{"compound": "bixbyite indium(III) oxide", "space_group": "Ia-3, No. 206", "system": "Sr substitutional on In, -1 charge state, on the S6 indium site", "method": "HSE06", "separation between the strontium atom and each of its 6 nearest oxygen atoms [Å]": 2.41, "Sr–O bond-stretching stiffness for each of the 6 O atoms closest to Sr [eV/Å²]": 3.4}